Simulation summary

Crystal & Theory & Ru-F separation at the saddle point for the dissociating bond [Å] & Absolute value of the transition-state imaginary frequency, frozen slab [cm^-1] & q_ads(TS), net Bader charge [e] & ZPE(TS) − ZPE(reactant state) [eV] \\
\hline
surface reaction Ru(PF2)2(PF3)_ads → Ru(PF2)2_ads + PF3_ads over Ru(0001) & rev-vdW-DF2 & 2.75 & 85 & -0.43 & -0.01 \\